{"formula": "a-InGaZnO₄ (low density, 5.24 g/cc)", "case": "O atom (bonded to 2 Ga and 1 Zn at 1.81 to 1.95 Å), quenched sample no. 8, free of defects", "xc": "r2SCAN", "remark": "such values missed their lab check; a learned potential made the glass", "quadrupole coupling C_Q of ¹⁷O [MHz]": 3.96, "field-gradient asymmetry η": 0.37}